Q: What does r2SCAN with HSE06 band edges give for the point defect Al_Ti in TiZrPb₂O₆ (space group No. 160) (remark: this method missed its lab check)?
A: The q_max (stable charge states) is 1 e.

Q: What does B3LYP-D4/C-PCM give for Sc(OH)F(H₂O)-OSc(OH)₂(H₂O) + H₂O₂ (aq), TS3 of Sc-O cleavage, Sc₂O₃ cluster model, O-O bond of H₂O₂ preserved (3 further explicit waters, etchant at 1 mol/L, a path on which the metal first binds the new group; at this point: Sc-O breaks)?
A: The length of the Sc–O bond to the leaving group is 3.043 Å and the absolute value of the imaginary frequency is 100 cm^-1.

Task: estimate the HSE06 result for the point defect Pt_Nb in B-Nb₂O₅ (chemical potentials referenced to the elemental phases) (remark: a hybrid suits this metal reservoir poorly; not checked against measurements).
Answer: E_form (EF at midgap) 9.02 eV, ground-state defect charge for EF − EV = Eg/2 -1 e, formation energy at the VBM for charge state +2 7.81 eV, formation energy at the VBM for charge state +1 8.69 eV, formation energy at the VBM for charge state 0 9.57 eV and formation energy at the VBM for charge state -1 11.06 eV

Task: estimate the PBEsol result for the band of the Si-O stretch of OH bonded to Si (mixed with the motion of the slab's own bonds; 3 modes per cell) at the reacting site before the step Hf-O-H* + ZnEt2 → Hf-O-ZnEt* + C2H6 (earlier: HfCl4 binds at O-H and loses Cl as HCl, then H2O replaces the grafted group's Cl with OH, releasing HCl (three times)) on α-cristobalite SiO2(101) with 4.9 single silanols per nm² (1.6 nm² cell).
Answer: bond length averaged over the stretching bonds 1.627 Å

Task: estimate the r2SCAN+rVV10 result for polar orthorhombic (Pca21) HfO2 with Y on 12.5% of the cation sites and compensating vacancies on 3.12% of the O sites ((111) film at +2% biaxial strain, one quasi-random Hf28Y4O62 cell, uniform polarization reversal with the polar and spacer layers swapping roles).
Answer: mean anion travel with respect to the cation sublattice 0.418 Å and path-averaged effective charge of an anion -1.97 e

Task: estimate the HSE06 at r2SCAN's lattice result for the O_As-O_As associate in zinc-blende GaAs (space group No. 216) (charge +2, C2v symmetry, local vibrational mode: the 2nd highest of 6, shared by the defect's O and O).
Answer: harmonic mode frequency ω (64-site supercell, Brillouin zone sampled at one point) 396 cm^-1

Q: What does r2SCAN on HSE06 geometries give for the F_O-Ga_Al associate in θ-Al₂O₃ (space group No. 12) (charge 0, spin 1/2, on the Al site with 4 O at a mean 1.77 Å and the O site with 3 Al at a mean 1.83 Å, about Cs symmetry, nucleus: Ga with 3 O at 1.87 to 1.89 Å, part of the defect and with the most spin) (remark: this charge is never the stable one; the isotropic part lacks core polarization; in a test radical the isotropic part was over 25% off the all-electron value)?
A: The A_iso(⁶⁹Ga) is 5385 MHz and the ⁶⁹Ga anisotropic hyperfine parameter b (A∥ = a + 2b) is 67.4 MHz.

Q: What does LAK on r2SCAN geometries give for an O atom (bonded to 2 Ga and 2 Zn; 3.73 Å from the defect) at an O vacancy holding one H (charge +1; as H on metal; the missing O was bonded to 1 Ga and 3 Zn; nearest metals Zn at 1.9 Å, Ga at 2.0 Å, Zn at 2.0 Å, Zn at 2.4 Å and Zn at 3.1 Å) in gallium zinc oxide (amorphous, 1 Ga per 5 Zn) (remark: such values missed their lab check; a learned potential made the glass)?
A: The ¹⁷O quadrupolar coupling constant C_Q is 4.12 MHz.